crystal & theory & remark & result \\
\hline
amorphous B0.9Mg0.1O1.45 on GaN & r²SCAN & a learned potential made the glass & gate insulator density ρ$_{ins}$ 1.690 g cm⁻³; insulator's high-frequency relative permittivity ε$_{∞}$ 2.022 \\
monolayer CdPSe$_{3}$ stacked on monolayer arsenene & HSE06 with r²SCAN's spin-orbit shift & - & calculated bandgap of the bottom layer 2.117 eV; calculated bandgap of the top layer 2.368 eV \\
NaCl (100)/Sr$_{3}$Sn$_{2}$O$_{7}$ (100) interface & r²SCAN+rVV10 with HSE06 band edges & - & valence band step from the substrate to the film -1.01 eV; conduction band step from the substrate to the film 1.55 eV \\
PdGa5 on SiGe(001) & r²SCAN with HSE06 band edges & this method failed its lab check & n-type Schottky barrier 0.84 eV; p-type Schottky barrier 0.19 eV \\
InAlP$_{2}$ (001) covered by YIn$_{3}$ & r²SCAN with HSE06 band edges & this method failed its lab check & n-type Schottky barrier 0.65 eV; p-type Schottky barrier 1.58 eV \\
Si (100) covered by ZrSi$_{2}$, with interfacial Li & r²SCAN & - & γ$_{int}$ 0.85 J/m² \\
P63/mmc Ti2AlC(0001) on R-3m KErTe2(10-14) & r²SCAN+rVV10 & - & shortest interatomic distance across the interface 2.75 Å; dipole potential step across the interface 1.68 eV \\
MnSb (10$\bar{1}$1)/BaS$_{3}$ (100) interface & r²SCAN+rVV10 with HSE06 band edges & this method failed a lab check: a barrier's change between two metals on one substrate & n-type Schottky barrier 0.91 eV; p-type Schottky barrier 1.54 eV \\
ZnO (0001) covered by Ca$_{2}$In & r²SCAN with HSE06 band edges & this method failed its lab check & n-type Schottky barrier -0.23 eV; p-type Schottky barrier 2.73 eV \\
KTa0.75Nb0.25O3/Y0.5Bi0.5Al0.25Sc0.75O3 on Y0.5Bi0.5Al0.25Sc0.75O3(001) & a dielectric-dependent hybrid with spin–orbit coupling & - & valence band step from the second layer to the first layer -1.171 eV; calculated bandgap of the first layer 3.533 eV; calculated bandgap of the second layer 4.065 eV \\
Zn(0001) on ZnO(11−20) (wurtzite structure) & r²SCAN+rVV10 with HSE06 band edges & - & n-type Schottky barrier 0.00 eV \\
Si (110) covered by Y$_{3}$Si$_{5}$, with interfacial In & r²SCAN with HSE06 band edges & this method failed its lab check & n-type Schottky barrier 0.51 eV; p-type Schottky barrier 0.61 eV \\